First-principles data

CsHSe (R3m), neutral Se vacancy, 36-atom cell; DFT-HSE06; mean outward shift of the defect site's first shell of neighbours: -1.326 Å; largest shift of a host atom: 1.326 Å
Sc5RhAg4 (P4/mmm), (101) surface, 13.0 Å film; DFT-r2SCAN; density of states within about 0.2 eV of the Fermi level: 0.778 states/eV per atom
S₃SeSn₂ (P3m1), Bi_{Se} defect (site 2 of 2), 25% Bi-doped; PBE0; theoretical gap between filled and empty levels: 0.000 eV
(112̄0)-oriented BeCd₄SSe₄ surface (R3m), thickness t = 6.2 Å; DFT-HSE06; theoretical smallest direct gap: 2.536 eV
Cd₂Mg₃O₈Zn₃ (Pm), V_{Cd} (q = 0) defect (site 2 of 2), 32-atom supercell; HISS (remark: doubtful); theoretical widest gap near the Fermi level: 1.668 eV
Pt₃S₂Se₂Te₂ (C2/m), Se_{Te} (q = 0) defect, 27-atom simulation cell, with respect to the elemental phases; r²SCAN+D3(BJ); formation energy: -0.1 eV
(010)-oriented ClMnS₂Sb surface (Pnma), thickness t = 5.7 Å; r²SCAN+rVV10 (remark: not the ground state); largest spin moment on one atom: 4.417 μB
KSr2RuO5 (Immm); DFT-PBEsol (remark: not the ground state); density of states within about 0.2 eV of the Fermi level: 0.344 states/eV per atom; spin polarisation near the Fermi level: 7.19 %; largest spin moment on one atom: 1.242 μB
(100)-oriented PtRu₆ surface (C2/m), thickness t = 13.3 Å; DFT-PBEsol; density of states within about 0.2 eV of the Fermi level: 1.201 states/eV per atom
pyrite-type N₂Si, Mg_{Si} defect, 1 out of 16; vdW-DF-cx (remark: doubtful: it includes the strain energy of another functional's geometry); substitution energy: 4.5 eV
Al₂GaInP₄ (I4̄), V_{P} (q = 0) defect, 32-atom supercell; DFT-r2SCAN; mean outward shift of the defect site's first shell of neighbours: -0.124 Å; largest shift of a host atom: 0.779 Å
(110)-oriented CuGdS₂ surface (P2₁/c), thickness t = 9.3 Å; DFT-HSE06; magnetic moment: 1.8 μB/atom